Formula & Symmetry & Functional & Result \\
\hline
K$_{2}$CePu$_{2}$S$_{6}$ & C2/m, #12 & r²SCAN+rVV10 & energy of formation -1.98 eV/atom \\
Sn$_{2}$Se$_{2}$S & Cmc2$_{1}$, #36 & r²SCAN+rVV10 & resistivity times mean free path along worst axis 36.6 ×10⁻¹⁶ Ω m² \\
Na$_{2}$Mg$_{5}$(PO$_{4}$)$_{4}$ & P$\bar{1}$, #2 & r²SCAN & bulk over shear modulus 1.56; longitudinal sound speed 7.33 km/s; transverse sound speed 4.31 km/s; mean sound speed 4.78 km/s; Debye temperature 636 K; minimum lattice thermal conductivity 1.8 W/(m K) \\
ordered BaI$_{1.5}$Br$_{0.5}$ & C2/m, #12 & r²SCAN+rVV10 & volume 46.8 Å³/atom \\
Sc2HfNi4Ge4 & Immm & r²SCAN & reflectance (450 nm) 46 %; reflectance (550 nm) 51 %; reflectance (633 nm) 49 %; reflectance (650 nm) 48 % \\
La$_{2}$Pd$_{3}$Ga$_{5}$ & Ibam, #72 & r²SCAN & resistivity times mean free path along worst axis 29.4 ×10⁻¹⁶ Ω m² \\
CaGa2P2 & R-3m & r²SCAN shifted to the HSE06 gap & refractive index at 589 nm (across c) 3.63; refractive index at 589 nm (along c) 4.03 \\
Mg$_{5}$PdPt$_{4}$ & P4/mmm, #123 & r²SCAN & plasma frequency 7.06 eV; rms Fermi velocity 12.3 ×10⁵ m/s; resistivity times mean free path 12.5 ×10⁻¹⁶ Ω m²; lowest plasma frequency 6.60 eV; highest plasma frequency 7.90 eV; resistivity times mean free path along best axis 10.3 ×10⁻¹⁶ Ω m² \\
La$_{3}$Ru$_{2}$Ga$_{3}$ & C2/m, #12 & r²SCAN & mean Bader basin volume (La) 23.5 Å³; mean Bader basin volume (Ru) 21.4 Å³; mean Bader basin volume (Ga) 24.7 Å³ \\
RaHg$_{4}$ & I4/mmm, #139 & r²SCAN & field gradient Vzz (Ra) -9.05 ×10²¹ V/m²; field gradient's asymmetry (Ra) 0.00 \\
Ca$_{8}$Al$_{2}$Si & Immm, #71 & r²SCAN & energy of formation -0.19 eV/atom \\
K$_{2}$CeAlSi$_{4}$O$_{12}$ & C2/c, #15 & r²SCAN+U & energy above hull 0.0 meV/atom; density 2.96 g/cm³ \\
KLi2RhF6 & C2/c & r²SCAN & hole mass (at 4° from the normal to the ab plane) 34 m_e \\
Ca$_{3}$ScGa$_{4}$ & P4/mmm, #123 & r²SCAN & absorption of a small sphere in water (400 to 700 nm) 20 μm²/μm³; absorption of a small sphere in water (700 to 1350 nm) 6.4 μm²/μm³ \\
RhSiTe & P2$_{1}$/c, #14 & r²SCAN & energy of formation -0.55 eV/atom \\
YPtAu$_{2}$ & I4/mmm, #139 & r²SCAN & permittivity at 633 nm (ε1) 2.1; permittivity at 633 nm (ε2) 24 \\
ScTiIr$_{2}$ & P4/mmm, #123 & r²SCAN & mean Bader charge (Sc) 1.62 e; mean Bader charge (Ti) 1.57 e; mean Bader charge (Ir) -1.59 e \\
ZrCu$_{2}$Cd & Fm$\bar{3}$m, #225 & r²SCAN & wavelength (dip in reflectance) 570 nm; reflectance (dip in reflectance) 37 % \\
FeInNpO6 & P42nm & r²SCAN+U & mean electron mass 2.70 m_e \\
Mg8Ir2Pd & Immm & r²SCAN & elastic constant (C11) 130 GPa; elastic constant (C12) 71.4 GPa; elastic constant (C13) 55.6 GPa; elastic constant (C22) 80.1 GPa; elastic constant (C23) 76.7 GPa; elastic constant (C33) 100 GPa \\
Ti$_{2}$Pd$_{6}$Cu & Fmmm, #69 & r²SCAN & quadrupole coupling size (Cu) 12.6 MHz; highest NQR line (Cu) 7.23 MHz \\
Cs$_{2}$NaCoO$_{4}$ & P2$_{1}$/m, #11 & HSE & calculated least direct gap 2.92 eV; calculated band gap with spin-orbit coupling 2.92 eV \\
La$_{3}$Zn$_{2}$In & Cmmm, #65 & r²SCAN & unscreened plasma energy of free electrons 3.35 eV; least unscreened plasma energy over polarisations 3.05 eV; lowest plasmon 11.56 eV; plasmonic quality −ε1/ε2 at 633 nm 0.21; sunlight absorbed by an opaque piece 39 %; daylight through a 10 nm film 22 % \\
Mg3Pt7 & C2/m & r²SCAN & electrons per atom (filled shells, Pt 5d) 9.1; band centre from the Fermi level (filled shells, Pt 5d) -3.25 eV \\